DFT results

[DFT (LDA)] HfNPPb, atomically thin sheet, +3% in-plane biaxial strain (remark: doubtful): E_vac − EF = 4.80 eV
[CHGNet 0.3.0 (machine-learned potential)] GaNbO2Se2 (Cmmm) (remark: without LO-TO splitting): top zone-centre optical mode = 497 cm^-1
[DFT-r2SCAN] ordered Sn₀.₄₃₇₅Ge₀.₁₂₅Si₀.₄₃₇₅ (P3m1), P = 2 GPa: DOS near EF (about ±0.4 eV) = 0.135 states/eV per atom
[PBE+D3(BJ)] cadmium metastannate (R32): enthalpy of formation = -1.44 eV/atom
[GFN1-xTB (tight binding)] ordered Hf₀.₅Ti₀.₅VN₂ (P2/m) (remark: doubtful: it relaxed to a cell whose proportions differ from the given one's by over 8%): volume per atom = 8.6 A^3/atom
[DFT-r2SCAN] rhodium triantimonide (Im-3) (remark: without LO-TO splitting): top zone-centre optical mode = 227 cm^-1
[PBE+rVV10L] ordered IrSi₀.₂₅Ge₀.₇₅ (Cm) (remark: doubtful: it includes the strain energy of another functional's geometry): enthalpy of formation = -0.31 eV/atom
[DFT-PBEsol] Sc2YN3 (Immm) (remark: doubtful: it includes the strain energy of another functional's geometry): enthalpy of formation = -1.95 eV/atom
[rVV10] MnS₃Sb (R-3), (0001) biaxial strain, ε = -1.6%: out-of-plane strain ε⊥ for the (0001) orientation = 1.411 %
[DFT-PBE] vacancy-ordered double perovskite cesium hexachlorotitanate, P = 1.5 GPa: conduction-band effective mass = 2.80 m₀
[DFT-PBEsol] Sc3InGa2N6 (P3m1), -3.6% biaxial strain in the (0001) plane: volume per atom = 10.2 A^3/atom
[DFT (LDA)] CuH₄NiO₄ (P-1): total magnetic moment per atom = 0.20 μB/atom
[DFT (LDA)] Mg3Cd2O5 (Immm): volume per atom = 10.7 A^3/atom
[DFT-PBEsol] ordered Cd₀.₆Zn₀.₄S₀.₆Se₀.₄ (Cm), uniaxial strain ε = +0.75% along [001]: conduction-band effective mass = 0.10 m₀
[DFT-PBE] ordered Sn₀.₅Si₀.₅O₂ (P2₁), uniaxial strain ε = +0.75% along [001]: volume per atom = 18.5 A^3/atom
[PW91] gallium(II) sulfide, atomically thin sheet, +1.2% in-plane biaxial strain: calculated VBM–CBM gap = 1.88 eV
[optB86b-vdW] ordered Pb₃Cd₀.₅Zn₀.₅Se₄ (P2/m) (remark: doubtful: it includes the strain energy of another functional's geometry): enthalpy of formation = -0.52 eV/atom
[DFT (LDA)] barium monoxide (P4/nmm): volume per atom = 19.1 A^3/atom
[GFN1-xTB (tight binding)] Mo₃S₄Se₂, atomically thin sheet: calculated VBM–CBM gap = 1.25 eV
[AM05] In3PAsSb (Imm2): volume per atom = 29.5 A^3/atom
[AM05] Mn3Sn (P63/mmc), no spin: DOS near EF (about ±0.2 eV) = 2.475 states/eV per atom, ΔE vs. FM start = 181.8 meV per Mn atom
[PET-MAD-S 1.6 (machine-learned potential)] tantalum niobium vanadium nitride (TaNbVN₃) (P-6), (0001) biaxial strain, ε = -1.5%: energy difference ΔE with respect to the unstrained lattice = 9.299 meV/atom, mean in-plane stress σ∥ (positive = tensile) = -9.479 GPa
[DFT-PBEsol] ordered Sc₀.₅In₀.₅N (P3m1), -3% equibiaxial strain in (0001), other strain components zero: minimum optical phonon frequency ω_min at the Γ point (imaginary modes negative) = 108.6 cm^-1, orientationally averaged electronic relative permittivity εr,∞ = 6.679
[DFT-PBEsol] InSbTe₃ (Immm), P = 6 GPa: calculated VBM–CBM gap = 0.00 eV